Computed values

| formula | symmetry | case | method | remark | result |
|---|---|---|---|---|---|
| an O vacancy with 2 N in place of 2 O beside it near the interface of orthorhombic HfO2(100) on amorphous SiO2 | - | 0.7 Å into the orthorhombic HfO2 from interface 1 | HSE | one site in one model; a metastable level; includes a wider rearrangement of the stack; this method missed its lab check | thermodynamic transition level (+1/0) with respect to the valence band maximum of orthorhombic HfO2 2.10 eV |
| substitutional lanthanum on an copper site in a-Cu50Zr50 | - | site-averaged | r²SCAN | a learned potential made the glass | magnetic moment of the lanthanum atom, m(La) 0 μB; minimum interatomic distance to La 2.77 Å |
| reaction TiN(s) + Ti(CH3CH(CH3)O)4(g) → 2 TiO2(s) + 5 C(s) + 1/2 N2(g) + 7 CH4(g) | - | - | rev-vdW-DF2 | this method missed its lab check, putting depositions too far uphill | reaction energy (electronic) -5.05 eV; Gibbs free energy of reaction at 200 °C and 1 bar partial pressure of each gas -9.42 eV; Gibbs free energy of reaction at 300 °C and 1 bar partial pressure of each gas -10.19 eV; Gibbs free energy of reaction at 400 °C and 1 bar partial pressure of each gas -10.95 eV |
| bare anatase TiO2(101) | - | surface Ti atom (bonded to 5 O, and to F of the adsorbate; 0.7 Å below the adsorbate-free surface's top heavy atom; one of 2 alike) beside intact adsorbed SiF4, coverage 0.86 per nm² | PBEsol ΔSCF on r2SCAN+rVV10 geometries | its lab check passed, but had no case like this; its calibration, in a metal, may not carry over; at best metastable, as a reacted form is lower; less sure for a transition metal in a compound | Ti 2p3/2 core-level binding energy (CLBE, from the surface's pre-adsorption vacuum level, aligned to one measured peak) 463.02 eV |
| InAlP2 | P-4m2 | Ga on In's site, in the growth that favours it most, with chemical potentials relative to the elements of -0.29 eV for Ga and 0 eV for In | r2SCAN with HSE06 band edges | not checked against measurements | formation energy at the VBM for charge state 0 0.04 eV; energy of defect formation with the Fermi level at the gap centre 0.04 eV |
| ordered Hf0.5Zr0.5O2 | Pc | Si substitutional on Hf, spin magnetic moments of 1 and 0 μB in charge states +1 and 0, respectively | HSE | it has rearranged away from the named sites; such energies were too low in their lab check | vertical emission energy for radiative capture of an electron by the defect in charge state +1 2.98 eV |
| NaCl-type SrO with 8 Ba substituted for Sr per 16 formula units | - | one quasirandom arrangement, vanishing stress tensor, sp. gr. P1, pseudocubic directions labeled so that a ≤ b ≤ c | PBEsol on r2SCAN+rVV10 geometries | not checked against measurements | average a-axis dynamical effective charge of oxygen -2.61 e; average Z*bb(O) -2.61 e; Born effective charge along c averaged over all O ions -2.61 e |
| amorphous HfF4 | - | ligand transfer F* + SnCl4 → Cl* + SnFCl3, which hands Cl to a top Hf atom (originally bonded to 6 F), 1.39 nm^2 surface supercell | r2SCAN+rVV10 | one site of one small amorphous model | zero-point energy contribution to the activation energy from the adsorbed state 0.00 eV; zero-point vibrational energy correction to the TS energy, with separated reactants as the zero of energy 0.03 eV; zero-point correction to the adsorption energy before reaction 0.03 eV; ZPE(separated products) − ZPE(separated reactants) 0.00 eV |
| SiH(NH2)2-H + H2O2 in water, oxidation at the Si-H bond (cluster model of hydrogen-rich nitride or polysilazane) | - | 3 extra explicit H2O, [etchant] = 1 M, multistep oxidation pathway | ωB97M-V/SMD//B3LYP-D4 | this method missed its lab check; probably too high, as this functional overestimates saddles with a long O-O bond | electronic energy of the fifth transition state relative to the separated reactants (H-O forms, Si-H breaks and O-O breaks) -45.6 kJ/mol |
| cubic Y2O3 | Ia-3 | interstitial O, charge state +2, C1 symmetry | r²SCAN | - | interatomic distance d_O–O from the defect O, averaged over 2 adjacent O atoms 1.469 Å; total spin moment m_spin 0 μB |
| amorphous phase of In-Ga-Zn-O with 5:1:3 cation stoichiometry | - | Ga atom (bonded to 4 O; 3.52 Å from the defect) at an O vacancy holding one H (charge -1; as H on metal; the missing O was bonded to 2 In and 2 Zn; nearest metals Zn at 1.7 Å, Zn at 2.0 Å, In at 2.3 Å, In at 2.4 Å and Ga at 3.5 Å) | HSE06 on r2SCAN geometries | such values missed their lab check; a learned potential made the glass; it may ionize in a larger cell; metals trap two of the electrons, and in HSE06 such forms are almost never as stable as charge +1 | quadrupole interaction constant C_Q of the ⁷¹Ga nucleus 23.2 MHz |
| wurtzite GaN | P63mc | Li–Al complex (Li_Ga–Al_Ga), charge 0, spin 1, about C1 symmetry, nucleus: Ga with 4 N at 1.93 to 1.95 Å, 1.95 Å from the atom with the most spin, the lower in isotropic coupling's size of 2 such | r2SCAN on HSE06 geometries | - | ⁶⁹Ga quadrupole coupling constant 11.6 MHz; ∫(ρ↑ − ρ↓) dV over the atom's Voronoi cell -0.006 electrons |
| *Si3H8 + *Cl → *SiH3SiH2SiH2 + *HCl on NiSi(010) (Ni/Si-terminated, cell axes b < a < c) | - | - | harmonic transition-state theory on r2SCAN+rVV10//rev-vdW-DF2 | the same calculation in rev-vdW-DF2 missed its lab check on barriers; an adsorbate has partly split | log10 of the site-normalized backward rate constant in s⁻¹ at unit coverages, 300 °C 6.2 |
| amorphous InGaO_x (In/Ga = 1/1) | - | O atom (bonded to 3 In and 1 Ga; 3.95 Å from the defect) at an O vacancy holding one H (charge +1; as H on metal; the missing O was bonded to 1 In and 2 Ga; nearest metals Ga at 1.9 Å, In at 2.2 Å, Ga at 2.4 Å, Ga at 2.9 Å and Ga at 3.5 Å) | HSE06 on r2SCAN geometries | such values missed their lab check; a learned potential made the glass | ¹⁷O C_Q -1.72 MHz |
| 4H-SiC | P63mc | Ti–Mg complex (Ti_Si–Mg_Si), hk configuration on Si sites, total magnetic moment 3 μ_B for q = +1 and 2 μ_B for q = 0 | HISS | the spin is unsure; the pair isn't bound at some charges; this method missed its lab check | E(+/0) - E_VBM 0.39 eV; E_CBM - E(+/0) 3.29 eV |
| amorphous InGaZnO4 of low density (5.53 g/cm³) | - | O atom (neighbours Ga at 1.86 Å (which has 4 O), Zn at 2.01 Å (3 O), Zn at 2.04 Å (4 O), In at 2.56 Å (6 O); 2.45 Å from the defect) at an O vacancy (charge +2; the missing O was bonded to 2 Ga and 2 Zn; nearest metals Zn at 2.1 Å, Ga at 2.3 Å, Ga at 2.4 Å, Zn at 2.4 Å and Ga at 2.9 Å), 1 eV broadening, energy scale calibrated to ZnO's measured peak | LAK with a full core hole on r2SCAN geometries | such values missed their lab check; a learned potential made the glass | O K-edge absorption onset at a cross section of 0.25 Mb 531.46 eV; center of mass of the O K-edge XAS spectrum between 528 and 548 eV 538.33 eV; X-ray absorption peak energy Ep (O K edge, 1st of 2 peaks) 534.4 eV; E_peak (O K-edge XAS, 2nd of 2 peaks) 539.2 eV |